Simulation summary

Within DFT (PBE), magnesium cadmium sulfide (MgCdS₂) (P4/mmm, no. 123) is found to have a ΔHf of -0.96 eV per atom.

potassium nickel zinc fluoride (KNiZn₃F₉) (P6̄c2, no. 188) was studied in PBE+U, where its ΔHf equals -2.57 eV per atom.

InVAs2I2 (Cm) was studied in PBE+D3(BJ), where its ΔHf equals -0.24 eV per atom.

CaMgPI (R3m, no. 160) was studied in DFT (r2SCAN) (remark: doubtful: it includes the strain energy of another functional's geometry), where its ΔHf equals -1.35 eV per atom.

Within PBE+U, lithium manganese nickel fluoride (Li₂MnNiF₇) (Imma, no. 74) is found to have a ΔHf of -2.74 eV per atom.

Cu3Au-type Ag₃Au was studied in optB88-vdW (remark: doubtful: it includes the strain energy of another functional's geometry), where its ΔHf equals -0.05 eV per atom.

Within DFT (PBE), Ti4Fe2CN (P-3m1) (remark: doubtful: it includes the strain energy of another functional's geometry) is found to have a ΔHf of -0.63 eV per atom.

Ga₃AlPSb₃ (Cm, no. 8) was studied in DFT (PBEsol) (remark: doubtful: it includes the strain energy of another functional's geometry), where its ΔHf equals -0.16 eV per atom.

In the lab, InP (F-43m) shows a formation enthalpy of -22 kcal/mol. Within rSCAN, zinc blende indium monophosphide is found to have a ΔHf of -0.38 eV per atom.

HfWO4 (Pmn21) was studied in DFT (PBE), where its ΔHf equals -2.51 eV per atom.

barium calcium manganese fluoride (BaCaMnF₆) (Aea2, no. 41) was studied in PBE+U, where its ΔHf equals -3.76 eV per atom.

Within PBE+U, V₂SO₆ (P4₂/mnm, no. 136) is found to have a ΔHf of -1.80 eV per atom.